adsorbate-free Ta(110), surface Ta atom (bonded to 10 Ta, and to Si of the adsorbate; level with the adsorbate-free surface's top heavy atom) beside reacted SiF4 (split into F3Si (on Ta) and F (on Ta)), at a coverage of 0.81/nm² | RPBE ΔSCF on r2SCAN+rVV10 geometries (remark: its lab check passed, but had no case like this; other products may be lower) | Ta 4f7/2 BE (vs. EF, one-point calibration to experiment): 21.64 eV | XPS chemical shift of Ta 4f7/2 from the substrate component: 0.08 eV